First-principles data

| Formula | System | Method | Remark | Molecular adsorption energy (negative if bound) [eV] |
|---|---|---|---|---|
| non-crystalline SiO2 with 4.1 surface OH groups per square nanometer | 1,2-ethanedithiol adsorbed, 1.45 nm² surface unit cell | ωB97M-V//r²SCAN+rVV10 | not checked against measurements; one patch of a glass that a learned potential made; the slab has a lower form | -0.88 |
| clean W(110) | (dimethylamino)dimethyl(3,3,3-trifluoropropyl)silane adsorbed, 1.13 nm² surface unit cell | r²SCAN+rVV10 | - | -1.53 |
| amorphous Si3N4 film surface with NH2 and NH site densities of 4.3 and 4.3 nm⁻², respectively | Hf(NO3)4 adsorbed, 1.16 nm² surface unit cell | r²SCAN+rVV10 | not checked against measurements; one patch of a glass that a learned potential made; the slab has a lower form | -1.89 |
| clean Mo(110) | Mo(CO)6 adsorbed on a full inhibitor layer of butanal (bound by butanal → C4H7O* + ½ H2; 5.9 per nm²), 1.54 nm² surface unit cell | rev-vdW-DF2//r²SCAN+rVV10 | not checked against measurements | -0.39 |